KH2N (P2_12_12)
functional: HSE06
calculated band gap: 3.77 eV

MgRhCuSn (F-43m), (110) surface, 8.9 Å film
functional: HSE06
remark: doubtful: it includes the strain energy of another functional's geometry
surface energy γ: 0.98 J/m^2

Mg2RhAl3 (R-3m), Rh-site Ru, substituted fraction x = 1/4
functional: MS-PBEl
density of states N(E) averaged over approximately E_F ± 0.4 eV: 0.349 states/eV per atom

Mg4RhCu (100) (I422), 9.5 Å thick
functional: WC
density of states N(E) averaged over approximately E_F ± 0.2 eV: 0.394 states/eV per atom

Hf2TaNb3N6 (P3m1), neutral Hf vacancy defect (site 1 of 2), 48-atom supercell
functional: MS-B86bl
density of states N(E) averaged over approximately E_F ± 0.4 eV: 0.273 states/eV per atom

MgAg3Ga3, (10-11)-oriented film, slab thickness of about 13 Å, indexed in the ordered cell, Ag atoms nearest the surface replaced with Zn
functional: WC
remark: doubtful
density of states N(E) averaged over approximately E_F ± 0.2 eV: 0.347 states/eV per atom

Bi2STeI2 (Pm), atomically thin sheet, 2-layer-thick film
functional: HISS+SOC
calculated minimum direct band gap: 0.948 eV

Fe3PtNi2 (Pmma)
functional: HISS
calculated band gap: 0.00 eV